First-principles data

Q: What does DFT-HSE06 give for K on In's site in InAlP2 (space group P-4m2)?
A: The zero phonon line (hole capture at charge -2) is 1.18 eV, the relaxation energy (hole capture at charge -2) is 0.32 eV, the mean phonon energy (hole capture at charge -2) is 26 meV, the lower bound on the Huang Rhys factor (hole capture at charge -2) is 12.6, the classical barrier to nonradiative capture (hole capture at charge -2) is 0.56 eV and the emission peak if radiative (hole capture at charge -2) is 0.85 eV.

Task: estimate the DFT-HSE06 result for the Os$_\text{Al}$ defect in corundum (Al$_2$O$_3$) (charge +3, spin 1, about C1 symmetry, nucleus: O with 3 Al at 1.92 to 2.13 Å and 1 Os at 1.96 Å, 1.96 Å from the atom with the most spin).
Answer: principal ¹⁷O hyperfine value (smallest in size) -3.99 MHz, principal ¹⁷O hyperfine value (middle in size) 5.29 MHz, principal ¹⁷O hyperfine value (largest in size) -11.5 MHz and core-polarization part of the isotropic ¹⁷O hyperfine coupling 5.29 MHz